{"compound": "IrPt", "system": "(010)-oriented film, around 8 Å in thickness", "method": "PBEsol", "work function [eV]": 5.66}
{"compound": "TiP-type HfP", "space_group": "P63/mmc, hexagonal", "system": "neutral phosphorus-on-hafnium antisite defect, 32-atom simulation cell, Hf-rich chemical potentials", "method": "r²SCAN", "formation energy [eV]": 7.00}
{"compound": "BiLi2NbO6", "space_group": "R-3, rhombohedral", "system": "(11-20) slab, film 7.8 angstroms in thickness", "method": "PBEsol", "electron affinity [eV]": 6.00}
{"compound": "As2GaIn3P2", "space_group": "Cm, monoclinic", "system": "(010) slab, film 10.4 angstroms in thickness", "method": "PET-OMat-S (machine-learned potential)", "surface energy [J/m2]": 0.52}